optB88-vdW//rev-vdW-DF2 gives OH adsorbed on Mo(110) precovered with 1.7 (CH3)3CN per nm² (1.75 nm² cell) (remark: the same calculation in rev-vdW-DF2 missed its lab check on clean surfaces) a formation energy (against H2O(g) and H2(g)) of -1.46 eV.
rev-vdW-DF2 predicts that CH2CHCH2 on the Si-terminated (111) surface of CoSi2 (remark: this method missed its lab check) has a formation energy (against CH4(g) and H2(g)) of 2.45 eV.
optB88-vdW//rev-vdW-DF2 predicts that atomic Ir adsorbed on Ir(111) precovered with 7.8 CO per nm² (1.03 nm² surface supercell) (remark: the same calculation in rev-vdW-DF2 missed its lab check on clean surfaces) has a formation energy (against Ir(s)) of 1.93 eV and a change in adsorption energy from the clean surface (positive if weaker) of 0.20 eV.
r2SCAN+rVV10//rev-vdW-DF2 predicts that CH2C(CH2)CO* on Ru(10-11) (remark: the same calculation in rev-vdW-DF2 missed its lab check) has a formation energy (against CH4(g), H2O(g) and H2(g)) of 3.29 eV.
RPBE//rev-vdW-DF2 predicts that Mo(HCl)(NH2)Cl adsorbed on the Mo/N-terminated (001) surface of β-Mo2N (remark: the same calculation in rev-vdW-DF2 missed its lab check; some starts fell apart, so it may be short-lived) has a formation energy (against Mo(s), HCl(g), NH3(g) and H2(g)) of -1.21 eV.
r2SCAN+rVV10//rev-vdW-DF2 gives Ti(CH3CH(CH2)CH3)(CH3)Cl2 adsorbed on Al-terminated γ-TiAl(110) (remark: the same calculation in rev-vdW-DF2 missed its lab check; the slab's lower magnetic state isn't used) a formation energy (against Ti(s), CH4(g), HCl(g) and H2(g)) of -1.44 eV.
rev-vdW-DF2 gives Si(CH3)2(OC(CH3)(CHC(CH3)(O)))* on Ni(111) (remark: this method missed its lab check) a formation energy (against CH4(g), H2O(g), SiH4(g) and H2(g)) of 3.16 eV.
optB88-vdW//rev-vdW-DF2 predicts that AlH3Cl on the Al-terminated (110) surface of Al3Ta (remark: the same calculation in rev-vdW-DF2 missed its lab check) has a formation energy (against Al(s), HCl(g) and H2(g)) of -2.50 eV.